Calculated properties

Zr3PbB5 [#187] by r²SCAN -> density 7.66 g/cm³, energy above competing phases 40 meV/atom, cohesive energy 6.54 eV/atom, states at Fermi level 0.25 per eV per atom
NaSr6O6F [#1] by GGA-PBEsol -> density 4.75 g/cm³